Simulation summary

* α-SrCN<sub>2</sub> in No. 62: r²SCAN+rVV10 density ρ 3.23 g cm⁻³, formation energy with respect to competing phases -395 meV/atom, atomization energy per atom 5.83 eV atom⁻¹